Computed values

| Compound | Symmetry | Method | Result |
|---|---|---|---|
| CaPd5Bi2 | #139 | r²SCAN | abs(C_Q) for Bi 319 MHz; highest zero-field quadrupole resonance frequency of the Bi nuclei 53.1 MHz |
| V2MoCr8 | #12 | r²SCAN | abs(C_Q) for Mo 0.303 MHz; highest zero-field quadrupole resonance frequency of the Mo nuclei 0.088 MHz |
| K3Zn2Cl2F5 | I4/mmm | r²SCAN | abs(C_Q) for Cl 17.3 MHz; highest zero-field quadrupole resonance frequency of the Cl nuclei 8.66 MHz |
| BaLaMg17 | #160 | r²SCAN | abs(C_Q) for La 2.87 MHz; highest zero-field quadrupole resonance frequency of the La nuclei 0.616 MHz |